Simulation summary

ZnSe [F-43m], Br on Se's site at the coherent twin boundary on (111), a rotation twin, charge +1 by r2SCAN (remark: not checked against measurements) => dopant segregation energy at the site closest to the fault plane, taken from the side of the polar fault with the lower dopant energy, negative values meaning segregation is favored -0.013 eV
gas-phase conversion of Ti(CH3)Cl3 to Ti(SiH3)Cl3 via silylation by Si2H6 with release of SiH3CH3 by PW6B95-D3(BJ)//ωB97X-D3(BJ) (remark: not checked against measurements) => 298 K reaction enthalpy 1.6 kJ mol⁻¹
hydroxylated monoclinic HfO2(001), with 7.6 bridging OH per nm², after replacing 5.7 OH per nm² by F, reaction OH(surface) + 1/2 F2(g) → F(surface) + 1/2 O2(g) + 1/2 H2(g), 1.05 nm² surface cell by HSE06//r²SCAN+rVV10 (remark: not checked against measurements) => mean energy change of the reaction on going from zero to this coverage -0.70 eV
cubic Sc2O3, P interstitial (P(i)), μi = μi(pure element) for every species by HSE06 (remark: a lower state may be missing; the guest may have taken a host atom's site; not checked against measurements) => defect formation energy ΔHD,q (q = -3, EF = EV) 18.86 eV
SiO2(0001) (α-quartz) with a surface hydroxyl density of 9.7 nm⁻² in the form of geminal silanols, etch step (*O)2SiF2 + HF(g) + H2O(g) → (*O)SiF3 + *OH + H2O(g) (HF breaking the Si-O back bond, with H2O as the proton's relay), 1.44 nm² surface cell by RPBE//r²SCAN+rVV10 (remark: r2SCAN+rVV10 missed its lab check on barriers; a better way to the gas may need less; a higher saddle may lie on the way; a lower path may exist; the saddle covers only a later part of the step) => effective activation energy Ea,eff (largest uphill climb from any state to a later one, desorption included) 1.88 eV
CHOH on F-precovered Mo(110) (10.7 F/nm²), surface cell area 1.12 nm² by rev-vdW-DF2 (remark: the layer rearranges into a higher form than its reference, and a lower one may exist; the layer has a lower arrangement that the search missed) => net atoms-in-molecules (AIM) charge of the adsorbate -0.70 e, work function shift upon adsorption -0.24 eV, highest harmonic vibrational frequency of the adsorbate 3485 cm⁻¹
bixbyite In2O3 [Ia-3], K-for-In substitution (K(In)), site 8a, first coordination shell 6 × O, average site–O distance 2.18 Å by r²SCAN with HSE06 band edges + a polaron self-interaction correction (remark: the host's gap may be too narrow; the carriers probably lie mostly on the host's atoms) => (-/2-) charge transition level above the VBM 1.46 eV, (-/2-) charge transition level below the CBM 1.15 eV
polar orthorhombic (Pca21) Hf0.5Zr0.5O2 with Sc on 12.5% of the cation sites and compensating vacancies on 3.12% of the O sites, single-domain (001) epitaxial film at 0% in-plane biaxial strain, single Hf14Zr14Sc4O62 SQS, 1 ∥ long axis, 3 ∥ polarization defined relative to the fluorite phase by r²SCAN+rVV10 (remark: not checked against measurements) => piezoelectric coefficient e31 0.78 C/m2, piezoelectric coefficient e32 -1.44 C/m2, piezoelectric coefficient e15 0.11 C/m2, piezoelectric coefficient e24 0.81 C/m2